First-principles data

Within DFT (r2SCAN), cubic lanthanum oxide (calculated at 600 K) is found to have a lattice thermal conductivity κL of 3.4 W m-1 K-1, a lattice thermal conductivity without isotope scattering of 3.4 W m-1 K-1, a lattice thermal conductivity κL for 100 nm grains of 2.5 W m-1 K-1, a lattice component of thermal diffusivity of 1.6 mm²/s, a volumetric heat capacity at constant volume of 2.17 MJ/(m³ K) and a specific-heat-weighted anharmonic phonon linewidth in percent of frequency of 5.2.

Within DFT (r2SCAN), La₃BeSbS₇ in P6₃ (calculated at 300 K) is found to have an a-axis phonon thermal conductivity κph of 1.1 W m-1 K-1, a lattice thermal conductivity along [010] of 1.1 W m-1 K-1 and a lattice thermal conductivity along the c axis of 1.4 W m-1 K-1.

Within r2SCAN+U+rVV10, In₂CrTiF₈ in P1̄ (calculated at 300 K) is found to have an a-axis phonon thermal conductivity κph of 1.6 W m-1 K-1, a lattice thermal conductivity along [010] of 0.99 W m-1 K-1 and a lattice thermal conductivity along the c axis of 2.0 W m-1 K-1.

Lu15ScO24 in C2 (at 600 K) was studied in DFT (r2SCAN), where its a-axis phonon thermal conductivity κph equals 4.9 W m-1 K-1, its lattice thermal conductivity along [010] equals 5.1 W m-1 K-1 and its lattice thermal conductivity along the c axis equals 5.2 W m-1 K-1.

Within r2SCAN+U, BaSr₂CrO₅ in I4/mcm (calculated at 300 K) is found to have a lattice thermal conductivity κL of 1.7 W m-1 K-1, a lattice thermal conductivity without isotope scattering of 1.7 W m-1 K-1, a lattice thermal conductivity κL for 100 nm grains of 1.6 W m-1 K-1, a lattice component of thermal diffusivity of 0.78 mm²/s, a volumetric heat capacity at constant volume of 2.25 MJ/(m³ K) and a specific-heat-weighted anharmonic phonon linewidth in percent of frequency of 4.5.

Within r2SCAN+rVV10, Sn₂SeS₃ in Cm (calculated at 300 K) is found to have a lattice thermal conductivity κL of 8.2 W m-1 K-1, a lattice thermal conductivity without isotope scattering of 8.4 W m-1 K-1, a lattice thermal conductivity κL for 100 nm grains of 4.8 W m-1 K-1, a lattice component of thermal diffusivity of 5.2 mm²/s, a volumetric heat capacity at constant volume of 1.59 MJ/(m³ K) and a specific-heat-weighted anharmonic phonon linewidth in percent of frequency of 2.0.

barium disulfide (BaS₂) in I4/mcm (calculated at 300 K) was studied in r2SCAN+rVV10, where its a-axis phonon thermal conductivity κph equals 3.2 W m-1 K-1, its lattice thermal conductivity along [010] equals 3.2 W m-1 K-1 and its lattice thermal conductivity along the c axis equals 3.2 W m-1 K-1.

Gd3ZnAlS7 in P63 (at 600 K) was studied in DFT (r2SCAN), where its lattice thermal conductivity κL equals 0.84 W m-1 K-1, its lattice thermal conductivity without isotope scattering equals 0.85 W m-1 K-1, its lattice thermal conductivity κL for 100 nm grains equals 0.75 W m-1 K-1, its lattice component of thermal diffusivity equals 0.45 mm²/s, its volumetric heat capacity at constant volume equals 1.88 MJ/(m³ K) and its specific-heat-weighted anharmonic phonon linewidth in percent of frequency equals 4.5.